Formula	Space group	Case	Method	Result
CoAl2	I4/mmm, #139	same cell size and shape as RuAl2	mTASK	DOS within ~0.2 eV of E_F 0.100 states/eV per atom; spin polarization around the Fermi energy 90.97 %; maximum local spin moment 1.210 Bohr magnetons
TlCdCrF6	P312, #149	-	DFT-PBEsol	density ρ 5.131 g/cc; mean nearest-neighbour (NN) spacing 2.046 Å; cell parameter a 5.629 Å; unit cell dimension c 5.693 Å; mean distance d_avg of the 2 nearest atoms from the F site 2.081 Å